First-principles data

ScRhTe (F-43m); r²SCAN; mean atomic volume: 21 Å3/atom
orthorhombic K3Sc3Ti2O10 (Cmcm, no. 63); r2SCAN+rVV10; formation energy from the elements: -3.2 eV per atom